Simulation summary

Within rev-vdW-DF2, SiCl4/Si-terminated NiSi2(111) with an Ni precoverage of 15.6 nm⁻² (1.15 nm² surface supercell) is found to have a shortest Cl–Ni bond length between adsorbate and surface of 2.38 Å and a r_max(Cl–Si), adsorbate-internal bonds of 2.06 Å. Cl adsorbed at the Ni termination of δ-Ni2Si(100) (b < a < c axis convention) in the presence of 2.9 pre-adsorbed CH2CHCH2 per nm² (1.05 nm² surface supercell) was studied in rev-vdW-DF2, where its shortest Cl–Ni bond length between adsorbate and surface equals 2.30 Å and its shortest Cl–Si bond length between adsorbate and surface equals 2.36 Å.